First-principles data

- triclinic Si4AsN3O2 [P1]: HSE06 onset of strong absorption (10 per μm) 5.187 eV, reflectance at 589 nm 11.66 %, refractive index at 589 nm 2.037, extinction coefficient at 589 nm 0.000, refractive index at 193 nm 2.616, extinction coefficient at 193 nm 0.568
- rhombohedral ZnAu2PtSc4 [R-3m], Cu-on-Pt substitution (Cu_Pt), substituted fraction x = 1/4: HSE06 (remark: doubtful: it includes the strain energy of another functional's geometry) substitution energy 2.24 eV
- orthorhombic AlBN2 [Imm2]: HSE06+D3(BJ) computed widest gap near the Fermi level 3.631 eV, computed gap between filled and empty levels 3.631 eV
- triclinic Zn3RhCa3 [P-1], Cu-on-Zn substitution (Cu_Zn) (3-fold site), substituted fraction x = 1/12: HSE06 density of states within about 0.4 eV of the Fermi level 0.489 states/eV per atom